| Crystal | Symmetry | Case | Functional | Result |
|---|---|---|---|---|
| BNZr<sub>2</sub> | Cmcm | - | BEEF-vdW | calculated energy band gap 0.00 eV |
| tetragonal BFe<sub>2</sub> | - | As atom occupying a Fe lattice site, 1 out of 16 | HISS | N(E) within ~0.4 eV of E<sub>F</sub> 0.217 states/eV per atom; spin polarization ratio near the Fermi energy -18.44 %; net spin magnetic moment per cell 40.62 μB; highest spin magnetic moment among all atomic sites 3.082 μB |
| As<sub>4</sub>La<sub>2</sub>Pt<sub>3</sub>Ru | P-4m2 | - | SCAN+rVV10 | N(E) within ~0.4 eV of E<sub>F</sub> 0.466 states/eV per atom |
| CoPTe | Pca2<sub>1</sub> | - | GW (G0W0 from r2SCAN) | calculated smallest valence-to-conduction band gap at the same k-point 1.224 eV |